{"compound": "Al₂AgNaS₂Te₂", "space_group": "C2, #5", "method": "LAK", "remark": "doubtful: it includes the strain energy of another functional's geometry", "formation energy referenced to the I212121 phases of AgAlSTe and NaAlSTe [meV/atom]": -6.441}